We ran rev-vdW-DF2 on In₂AlGaO₆ in Cm, No. 8 and found that its effective mass of electrons is 0.25 m_e. When Zr6Co4AgAu in I4/mmm is calculated with PBEsol, the ΔHf is -0.30 eV/atom. We ran r2SCAN on tin on the antimony site in Ti₄C₂SbP in P6̄m2, No. 187 (1 in 4) and found that its density of states within about 0.4 eV of the Fermi energy is 0.439 states/eV per atom. When BaHAt in P4/nmm, No. 129 is calculated with PET-MAD-S 1.6 (machine-learned potential), the incompressibility is 20 GPa. We ran HISS+SOC on Te₂Se in P6₃mc, No. 186 and found that its calculated energy band gap is 0.47 eV. When the (101̄0) face of SrMgAl₄ in P6/mmm, No. 191 (12.0 Å film) is calculated with r²SCAN+SOC (remark: doubtful), the density of states within about 0.2 eV of the Fermi energy is 0.392 states/eV per atom. When the (101̄1) face of IrCo in R3̄m, No. 166 (6.8 Å film) is calculated with HSE06, the calculated energy band gap is 0.00 eV. We ran r2SCAN on Li substituting for Cd in CsRbCd2Sb2 in P4mm (1 in 8) and found that its unit-cell edge length a is 4.917 Å, its c is 8.922 Å, its average distance from the impurity site to the 4 nearest atoms is 2.993 Å and its volume change per atom is -0.652 %. We ran PBEsol on CoNiAgCu in Pmm2 and found that its density of states within about 0.4 eV of the Fermi energy is 1.094 states/eV per atom, its electron spin polarization in an energy window around EF is -63.83 % and its largest local spin magnetic moment μ_spin is 1.720 μB. When the (110) surface of MgZr2Pt in P4mm (7.0 Å film) is calculated with PBEsol, the density of states within about 0.2 eV of the Fermi energy is 0.958 states/eV per atom. When the (100) face of RbAgI₂ in I4̄m2, No. 119 (4.5 Å film) is calculated with SevenNet-0 (machine-learned potential), the surface energy γ is 0.09 J m-2. We ran N12 on GaB2P3 in Imm2 and found that its reciprocal of the direction-averaged inverse hole effective mass is 0.294 m_e. We ran r2SCAN on Sc₂TiInO in P4/mmm, No. 123 and found that its density of states within about 0.4 eV of the Fermi energy is 0.666 states/eV per atom, its electron spin polarization in an energy window around EF is 9.23 % and its largest local spin magnetic moment μ_spin is 0.733 μB. When V₄Al₅Ga in P1̄, No. 2 is calculated with PET-MAD-S 1.6 (machine-learned potential), the incompressibility is 132 GPa. When the (101̄0) face of layered LiMoO₂ in R3̄m, No. 166 (6.4 Å film) is calculated with r2SCAN, the surface energy γ is 1.98 J m-2. When the (110) surface of FrK2As in Fm-3m (5.9 Å film) is calculated with HISS, the calculated minimum direct band gap is 0.400 eV. We ran PBEsol on the (100) face of CsRbOsO₄ in I4̄, No. 82 (13.2 Å film) and found that its surface energy γ is 0.15 J m-2. When the (110) face of ScTaCo₂Bi₂ in Pmn2₁, No. 31 (7.7 Å film) is calculated with r2SCAN, the electron affinity (EA) is 3.66 eV. When antimony on the germanium site (site 1 of 2) in UCo₂Ge₂ in Cmmm, No. 65 (1 in 12) is calculated with PBEsol, the ΔE_sub is 0.83 eV. We ran OFR2 on Pb substituting for Sc in BaSc2O4 in I41/amd (1 in 8) (remark: doubtful: it includes the strain energy of another functional's geometry) and found that its ΔE_sub is 6.70 eV. When Sc₅PBiAs₃ in Imm2, No. 44 is calculated with PET-OMat-S (machine-learned potential), the transverse wave speed cT in a polycrystalline solid is 2.888 km s⁻¹ and the Debye temperature ΘD from the average sound velocity is 343.3 K. When the (101) face of YMn₂Ga₄ in I4/mmm, No. 139 (8.0 Å film) is calculated with HSE06, the density of states within about 0.2 eV of the Fermi energy is 0.361 states/eV per atom, the electron spin polarization in an energy window around EF is -12.45 % and the largest local spin magnetic moment μ_spin is 4.382 μB. We ran HISS on the (100) face of Zn₅SeTe₄ in I4̄m2, No. 119 (4.2 Å film) and found that its calculated minimum direct band gap is 3.168 eV. We ran r2SCAN on the (101̄0) face of CoSb₂O₆ in P3̄1m, No. 162 (9.0 Å film) (remark: not the ground state) and found that its electron affinity (EA) is 5.87 eV. When MoZnInF6 in P312 is calculated with r2SCAN, the ΔHf is -2.38 eV/atom. When W substituting for Ti in ZrTi2Mo in P4/mmm (1 in 16) is calculated with r2SCAN, the unit-cell edge length a is 3.228 Å, the c is 6.915 Å, the average distance from the impurity site to the 13 nearest atoms is 2.967 Å and the volume change per atom is -0.330 %. When neutral interstitial palladium in MnPt₄PdAs in P4/mmm, No. 123 (28-atom cell) is calculated with r²SCAN+rVV10, the density of states within about 0.4 eV of the Fermi energy is 0.367 states/eV per atom, the electron spin polarization in an energy window around EF is 25.52 %, the total magnetic moment per cell is 17.99 μB and the largest local spin magnetic moment μ_spin is 4.280 μB. We ran HSE06 on the (100) surface of Ba2InO3Br in P4/nmm (10.6 Å film) and found that its calculated minimum direct band gap is 2.746 eV. We ran HSE06 on the (110) face of Pd₈Si₂P in C2/m, No. 12 (3.9 Å film) and found that its density of states within about 0.2 eV of the Fermi energy is 0.371 states/eV per atom. We ran r²SCAN+D3(BJ)+SOC on a neutral polonium vacancy in Ag₂Ga₂Se₃Po in C2, No. 5 (32-atom cell) and found that its calculated largest gap near EF is 0.824 eV and its calculated energy gap between occupied and unoccupied states is 0.824 eV. When arsenic on the sulfur site (next to 1 Mn and 2 Nb) in a sheet of NbMn₂S₆ (1 in 18) is calculated with PBEsol (remark: doubtful), the total magnetic moment per cell is 12.68 μB. We ran r²SCAN+SOC on gallium on the indium site in Sc₂InSe in R3̄m, No. 166 (1 in 7) (remark: doubtful: it includes the strain energy of another functional's geometry) and found that its ΔE_sub is -0.06 eV.